trigonal Sr₂CaTe₃ [P3̄m1] by r²SCAN+rVV10 -> isochoric specific heat at 298 K 0.244 J/(g K)
scheelite-type NaTcO₄ [I4₁/a] by DFT-r2SCAN -> isochoric specific heat at 298 K 0.611 J/(g K)
orthorhombic KBaPO₄ [Pnma] by DFT-r2SCAN -> isochoric specific heat at 298 K 0.474 J/(g K)
Sr3EuRhO6 [R-3c] by DFT-r2SCAN -> isochoric specific heat at 298 K 0.376 J/(g K)
Suzuki-type Na₆MnCl₈ by r²SCAN+U -> isochoric specific heat at 298 K 0.748 J/(g K)
tetragonal ordered Sr₀.₅Ca₀.₅TiN₂ [P4mm] by DFT-r2SCAN -> isochoric specific heat at 298 K 0.546 J/(g K)
tetragonal MnC₄N₆ [P4₂/mnm] by DFT-r2SCAN -> isochoric specific heat at 298 K 0.939 J/(g K)
monoclinic Gd₃ONSe₂ [C2/m] by DFT-r2SCAN -> isochoric specific heat at 298 K 0.236 J/(g K)
Sr3Al3TaSi2O14 [P321] by DFT-r2SCAN -> isochoric specific heat at 298 K 0.495 J/(g K)
tetragonal ordered Mg₀.₂₅Cd₀.₂₅Zn₀.₅Se [I4̄2m] by r²SCAN+rVV10 -> isochoric specific heat at 298 K 0.323 J/(g K)
monoclinic Ba₆Te₅Se [C2/m] by r²SCAN+rVV10 -> isochoric specific heat at 298 K 0.191 J/(g K)
rhombohedral YIn(BO₃)₂ [R3̄] by DFT-r2SCAN -> isochoric specific heat at 298 K 0.499 J/(g K)
ScIn(BO3)2 [R-3] by DFT-r2SCAN -> isochoric specific heat at 298 K 0.565 J/(g K)
PKU-5 (Al4B6O15) by DFT-r2SCAN -> isochoric specific heat at 298 K 0.815 J/(g K)
tetragonal Hg₂GeSe₄ [I4̄] by r²SCAN+rVV10 -> isochoric specific heat at 298 K 0.212 J/(g K)
orthorhombic ordered CaTe₀.₈Se₀.₂ [Immm] by r²SCAN+rVV10 -> isochoric specific heat at 298 K 0.304 J/(g K)
Mn2VSbO6 [P21/c] by r²SCAN+U -> isochoric specific heat at 298 K 0.510 J/(g K)
orthorhombic Cu₂NiO₃ [Pmmn] by r²SCAN+U -> isochoric specific heat at 298 K 0.519 J/(g K)
Ag3Sn2Ge3P6 [I-43m] by DFT-r2SCAN -> isochoric specific heat at 298 K 0.328 J/(g K)
monoclinic Ba₆TeSe₅ [C2/m] by r²SCAN+rVV10 -> isochoric specific heat at 298 K 0.218 J/(g K)
rhombohedral ZnIn₂SnO₆ [R3] by DFT-r2SCAN -> isochoric specific heat at 298 K 0.385 J/(g K)
Sr2Ca2Sb2O [I4/mmm] by r²SCAN+rVV10 -> isochoric specific heat at 298 K 0.320 J/(g K)
trigonal ordered ZnSe₀.₅S₀.₅ [P3m1] by DFT-r2SCAN -> isochoric specific heat at 298 K 0.383 J/(g K)
phase II CsNO₃ by DFT-r2SCAN -> isochoric specific heat at 298 K 0.435 J/(g K)
sulvanite Cu3NbSe4 [P-43m] by DFT-r2SCAN -> isochoric specific heat at 298 K 0.314 J/(g K)
monoclinic CdBeSe₂ [Cm] by DFT-r2SCAN -> isochoric specific heat at 298 K 0.319 J/(g K)
trigonal ZrGe₂O₆ [P3̄1m] by DFT-r2SCAN -> isochoric specific heat at 298 K 0.480 J/(g K)
monoclinic SrCa₅Te₆ [C2/m] by r²SCAN+rVV10 -> isochoric specific heat at 298 K 0.275 J/(g K)
Zn4Se3S [R3m] by DFT-r2SCAN -> isochoric specific heat at 298 K 0.353 J/(g K)
orthorhombic CrO [Cccm] by r²SCAN+U -> isochoric specific heat at 298 K 0.563 J/(g K)
Cu2Ga2Se3S [C2] by DFT-r2SCAN -> isochoric specific heat at 298 K 0.348 J/(g K)
tetragonal Sr₂CuSi₂O₇ [P4̄2₁m] by DFT-r2SCAN -> isochoric specific heat at 298 K 0.529 J/(g K)